Computed values

Q: What does DFT-PBEsol give for a sheet of CuSn3O4 (remark: doubtful: the cell and its end members may not have kept one structure)?
A: The ΔE_mix vs. isostructural 2D SnO and 2D CuO is 13.54 meV atom⁻¹.